DFT results

TiV$_{6}$W$_{5}$ (space group Immm, #71) was studied in r²SCAN, where its density equals 12.14 g/cm³, its energy above competing phases equals 17 meV/atom, its cohesive energy equals 6.10 eV/atom and its states at Fermi level equals 0.95 per eV per atom. Within r²SCAN, Sc2Ta2C3 (space group R-3m) is found to have a density of 8.55 g/cm³, an energy above competing phases of 25 meV/atom, a cohesive energy of 7.41 eV/atom and a states at Fermi level of 0.20 per eV per atom. CrLi$_{4}$O$_{5}$ (space group C2/c, #15) was studied in r²SCAN, where its density equals 2.82 g/cm³, its energy above competing phases equals 22 meV/atom and its cohesive energy equals 4.47 eV/atom. AuNa$_{2}$Sb (space group Cmcm, #63) was studied in r2SCAN+rVV10, where its density equals 6.07 g/cm³, its energy above competing phases equals -46 meV/atom and its cohesive energy equals 2.72 eV/atom. Ag$_{2}$SeSnTe$_{2}$ (space group Cmc2$_{1}$, #36) was studied in r2SCAN+rVV10, where its density equals 5.96 g/cm³, its energy above competing phases equals 56 meV/atom and its cohesive energy equals 3.05 eV/atom. Ag(C$_{5}$H$_{5}$N)(SCN) (space group P2$_{1}$2$_{1}$2$_{1}$, #19) was studied in r2SCAN+D4, where its density equals 2.18 g/cm³ and its energy above competing phases equals 247 meV/atom. As$_{3}$BaPd$_{5}$ (space group Cmcm, #63) was studied in r²SCAN, where its density equals 8.69 g/cm³, its energy above competing phases equals -39 meV/atom, its cohesive energy equals 4.13 eV/atom and its states at Fermi level equals 0.39 per eV per atom. Within r²SCAN, Co$_{16}$CuSi$_{15}$ (space group Fm$\bar{3}$m, #225) is found to have a density of 7.07 g/cm³, an energy above competing phases of 99 meV/atom, a cohesive energy of 5.02 eV/atom and a states at Fermi level of 0.15 per eV per atom. In experiments on N2O4 (solid, Im-3), the density is 1.979 g/cm³ (78 K). N$_{2}$O$_{4}$ (space group P2$_{1}$/c, #14) was studied in r2SCAN+rVV10, where its density equals 2.09 g/cm³, its energy above competing phases equals -65 meV/atom and its cohesive energy equals 3.70 eV/atom. Within r2SCAN+rVV10, CsK2Sb2Br9 (space group P-3m1) is found to have a density of 3.91 g/cm³, an energy above competing phases of 32 meV/atom and a cohesive energy of 2.80 eV/atom. Within r²SCAN, CN$_{3}$Ti$_{8}$ (space group C2/m, #12) is found to have a density of 4.82 g/cm³, an energy above competing phases of 37 meV/atom, a cohesive energy of 6.20 eV/atom and a states at Fermi level of 0.61 per eV per atom. GeSc$_{5}$Te$_{4}$ (space group I4/m, #87) was studied in r2SCAN+rVV10, where its density equals 5.50 g/cm³, its energy above competing phases equals 24 meV/atom, its cohesive energy equals 4.81 eV/atom and its states at Fermi level equals 0.61 per eV per atom. Within r2SCAN+U, Ca$_{8}$Cr$_{7}$F$_{40}$Y (space group P$\bar{1}$, #2) is found to have a density of 3.14 g/cm³ and an energy above competing phases of 28 meV/atom. Al$_{4}$Cu$_{8}$Er (space group I4/mmm, #139) was studied in r²SCAN, where its density equals 7.33 g/cm³, its energy above competing phases equals 30 meV/atom and its states at Fermi level equals 0.39 per eV per atom. Within r2SCAN+rVV10, KPb$_{4}$Se$_{5}$ (space group C2/m, #12) is found to have a density of 7.22 g/cm³, an energy above competing phases of 28 meV/atom, a cohesive energy of 3.42 eV/atom and a states at Fermi level of 0.56 per eV per atom. In experiments on Cu2GeHgS4 (Pmn21), the density is 5.526 g/cm³ (wurtz-stannite, 300 K, X-ray). wurtzite-stannite Cu$_{2}$GeHgS$_{4}$ (space group Pmn2$_{1}$, #31) was studied in r2SCAN+rVV10, where its density equals 5.59 g/cm³, its energy above competing phases equals 1 meV/atom and its cohesive energy equals 3.55 eV/atom. Within r²SCAN, AsHgLiO$_{4}$ (space group I$\bar{4}$, #82) is found to have a density of 5.59 g/cm³, an energy above competing phases of 39 meV/atom and a cohesive energy of 3.67 eV/atom. CoSn$_{4}$V (space group I422, #97) was studied in r²SCAN, where its density equals 8.19 g/cm³, its energy above competing phases equals 96 meV/atom, its cohesive energy equals 3.70 eV/atom and its states at Fermi level equals 0.53 per eV per atom. Within r2SCAN+rVV10, Ca$_{5}$O$_{6}$V (space group C2/m, #12) is found to have a density of 3.74 g/cm³, an energy above competing phases of 34 meV/atom and a cohesive energy of 5.84 eV/atom. Ag$_{3}$S$_{2}$SbTe$_{2}$ (space group C2, #5) was studied in r2SCAN+rVV10, where its density equals 5.99 g/cm³, its energy above competing phases equals 87 meV/atom and its cohesive energy equals 2.99 eV/atom. antiperovskite Mn3ZnN (space group Pm-3m) was studied in r²SCAN, where its density equals 6.62 g/cm³, its energy above competing phases equals -32 meV/atom, its cohesive energy equals 3.56 eV/atom and its states at Fermi level equals 0.37 per eV per atom. Measurements on AsBO4 (I-4) find a density of 3.64 g/cm³ (tetragonal, 298 K). cristobalite-type AsBO$_{4}$ was studied in r²SCAN, where its density equals 3.63 g/cm³, its energy above competing phases equals -50 meV/atom and its cohesive energy equals 5.18 eV/atom. Ba$_{8}$Pt$_{5}$ (space group R$\bar{3}$m, #166) was studied in r²SCAN, where its density equals 6.48 g/cm³, its energy above competing phases equals 19 meV/atom, its cohesive energy equals 4.19 eV/atom and its states at Fermi level equals 0.45 per eV per atom. Within r²SCAN, La2C (space group R-3m) is found to have a density of 5.68 g/cm³, an energy above competing phases of -32 meV/atom, a cohesive energy of 5.38 eV/atom and a states at Fermi level of 0.62 per eV per atom.